Simulation summary

near-interface O_C–H complex in the SiO₂/4H-SiC(112̄0) system, site 2.5 Å into 4H-SiC from slab interface 1; HSE06 (remark: one site in one model; this method missed its lab check); +1/-1 CTL referenced to the 4H-SiC VBM: 2.72 eV